- ordered K$_{0.5}$Li$_{0.5}$Te [P6$_3$/mmc]: hybrid DFT (HSE06) computed energy band gap 0.80 eV
- InN (indium nitride), shear strain of +0.75% between the [11$\bar{2}$0] and [0001] directions: HSEsol computed energy band gap 0.66 eV; vs experiment: unstrained InN (P63mc): band gap 0.7 eV (300 K, direct)